Calculated properties

An O atom (bonded to 1 In, 1 Ga and 2 Zn; 3.60 Å from the defect) at an O vacancy (charge +2; the missing O was bonded to 1 In, 1 Ga and 2 Zn; nearest metals Zn at 2.2 Å, Zn at 2.4 Å, Ga at 2.5 Å, In at 2.6 Å and Ga at 3.5 Å) in InGaZnO4 (amorphous) was studied in r2SCAN (remark: not checked against measurements; a learned potential made the glass; without the cell's charged background, about 0.2 eV higher per unit of positive charge; with the core hole its sign may differ), where its ΔEB(O 1s, initial state) with respect to the pristine-film O average equals 0.30 eV and its initial-state ΔBE(O 1s) vs. the same atom without the defect equals 0.07 eV.

An O atom (bonded to 2 In and 1 Ga; 2.71 Å from the defect) at an O vacancy holding one H (charge -1; as H on metal; the missing O was bonded to 4 In; nearest metals In at 2.1 Å, In at 2.2 Å, In at 2.3 Å, In at 2.4 Å and Ga at 2.7 Å) in amorphous indium-gallium oxide (2:1 In:Ga) was studied in r2SCAN (remark: not checked against measurements; a learned potential made the glass; it may ionize in a larger cell; metals trap two of the electrons, and in HSE06 such forms are almost never as stable as charge +1; without the cell's charged background, about 0.2 eV higher per unit of positive charge; with the core hole its sign may differ), where its ΔEB(O 1s, initial state) with respect to the pristine-film O average equals -0.21 eV and its initial-state ΔBE(O 1s) vs. the same atom without the defect equals 0.10 eV.